First-principles data

Task: estimate the PET-OMAD-S (machine-learned potential) result for GaAl2As2Sb (I-4m2).
Answer: GH 32.37 GPa, Young's modulus (Voigt–Reuss–Hill average) 82.13 GPa, elastic stiffness constant C11 107.8 GPa, elastic stiffness constant C12 24.84 GPa, elastic stiffness constant C13 44.97 GPa and elastic stiffness constant C33 87.14 GPa